DFT results

Compound  Case  Theory  Remark  Result
gas-phase protolysis CoCp2 + CH3OH → Co(CH3O)Cp + CpH  -  PBE0-D3(BJ)//ωB97X-D3(BJ)  the same calculation in ωB97M-V missed its lab check on activation energies  activation enthalpy ΔH‡ at 298 K for the doublet pathway from isolated reactants 89.4 kJ/mol
gas-phase reaction WMe6 + NH3 → WMe5(NH2) + CH4  -  PBE0-D3(BJ)  not checked against measurements; the barrier from the reactants' complex may be much higher  enthalpy of activation at 298 K (one step, relative to separated reactants) 58.5 kJ/mol; activation entropy at 298 K and 1 bar for a single step, relative to separated reactants -170 J/(mol K)
gas-phase reaction Al(CH3)ClI → AlCl + CH3I  -  r²SCAN-D4//PBE0-D3(BJ)  the same calculation in ωB97M-V missed its lab check on main-group barriers; the program warned about an electronic state  enthalpy barrier at 298 K for one step 376.3 kJ/mol
the gas-phase reaction GaEt3 + HF → GaEt2F + C2H6  -  CCSD(T)//PBE0-D3(BJ)  not checked against measurements; the barrier from the reactants' complex may be much higher  enthalpy of activation at 298 K (one step, relative to separated reactants) 18.3 kJ/mol
gas-phase reaction ZnH(vinyl) → ZnH2 + C2H2  -  ωB97M-V//PBE0-D3(BJ)  not checked against measurements  one-step enthalpic barrier at 298 K 228.3 kJ/mol; Gibbs free energy of activation at 298 K and 1 bar (one step) 229 kJ/mol; Gibbs free energy of activation at 500 K and 1 bar (one step) 229 kJ/mol; Gibbs free energy of activation at 700 K and 1 bar (one step) 228 kJ/mol
gas-phase reaction Al(CH3)3 + cyclo[OSiH2OSiH2OSiH2] → Al(OSiH2OSiH2OSiH2CH3)(CH3)2  second reactant: a molecular model of a siloxane ring of three Si; surface modeled: silica  PBE0-D3(BJ)//ωB97X-D3(BJ)  not checked against measurements  enthalpy of the singlet transition state relative to the separated reactants at 298 K 14.3 kJ/mol
gas-phase reaction SiHMe3 + HF → SiHMe2F + CH4  -  CCSD(T)//PBE0-D3(BJ)  not checked against measurements; the barrier from the reactants' complex may be much higher  enthalpy of activation at 298 K (one step, relative to separated reactants) 157.5 kJ/mol
gas-phase abstraction Al(CH3CH(CH3)O)(CH3)2 + CH3 → Al(CH3CH(CH3)O)(CH2)(CH3) + CH4  -  r²SCAN-D4//ωB97X-D3(BJ)  the same calculation in ωB97M-V missed its lab check on activation energies  activation enthalpy ΔH‡ at 298 K for the doublet pathway from isolated reactants 32.0 kJ/mol
gas-phase reaction Co(Me-amd)2 → CoH(Me-amd) + CH3NC(CH3)NCH2  Me-amd: N,N'-dimethylacetamidinate  optB88-vdW//ωB97M-V  the same calculation in ωB97M-V missed its lab check on main-group barriers; the saddle lies below the separated products; a ground state's spin is unsure; a bond opens before this saddle, over an unknown barrier  enthalpy barrier at 298 K for one step 131.7 kJ/mol
gas-phase reaction Nb(NEtMe)5 → NbH(NEtMe)4 + MeN=CHMe  -  r²SCAN-D4//PBE0-D3(BJ)  not checked against measurements  one-step enthalpic barrier at 298 K 135.2 kJ/mol
gas-phase oxygen transfer Ir(acac) + N2O → IrO(acac) + N2  acac: acetylacetonate  PW6B95-D3(BJ)//ωB97X-D3(BJ)  the same calculation in ωB97M-V missed its lab check on activation energies; strong spin-orbit coupling is left out  activation enthalpy at 298 K relative to the separated reactants on the triplet surface 4.8 kJ/mol
gas-phase reaction AlMe2Et → AlHMe2 + C2H4  -  ωB97M(2)//PBE0-D3(BJ)  the same calculation in ωB97M-V missed its lab check  one-step enthalpic barrier at 298 K 133.9 kJ/mol
gas-phase reaction Ti(CH3)2Cp2 → TiCp2 + C2H6  -  CCSD(T)//PBE0-D3(BJ)  the same calculation in ωB97M-V missed its lab check on main-group barriers; the products need a change of spin  enthalpy barrier at 298 K for one step 157.3 kJ/mol
the gas-phase reaction CoCp(CO)2 + NH3 → Co(NH2)(CO)2 + CpH  -  CCSD(T)//ωB97M-V  not checked against measurements; the saddle lies below the separated products; a large T1 diagnostic; the products need a change of spin; the barrier from the reactants' complex may be much higher  enthalpy of activation at 298 K (one step, relative to separated reactants) 196.8 kJ/mol
the gas-phase protolysis HfI4 + CH3OH → Hf(CH3O)I3 + HI  -  r²SCAN-D4//ωB97X-D3(BJ)  the same calculation in ωB97M-V missed its lab check on activation energies  enthalpy of the singlet transition state relative to the separated reactants at 298 K -4.8 kJ/mol
the gas-phase reaction B(OMe)3 + H2S → B(OMe)2(SH) + MeOH  -  ωB97M-V//PBE0-D3(BJ)  not checked against measurements; the barrier from the reactants' complex may be much higher  enthalpy of activation at 298 K (one step, relative to separated reactants) 117.6 kJ/mol; single-step activation free energy from separated reactants at 298 K and 1 bar 163 kJ/mol; single-step activation free energy from separated reactants at 500 K and 1 bar 193 kJ/mol; single-step activation free energy from separated reactants at 700 K and 1 bar 222 kJ/mol